{"formula": "InGaZnO4 (indium gallium zinc oxide)", "sg": "P2/m", "case": "Mg-O pair (Mg(Zn)–O(i)), Ga and Zn ordered in rows, charge +2, atom: In with 6 O at 2.06 to 2.37 Å, 2.3 Å from the defect", "xc": "PBEsol ΔSCF on r2SCAN geometries", "remark": "such values missed their lab check, which had only other elements", "In 3d XPS chemical shift vs. the equivalent site in the defect-free crystal [eV]": 0.84, "In 3d core-level binding energy shift relative to the average over In sites in the perfect crystal [eV]": 0.82}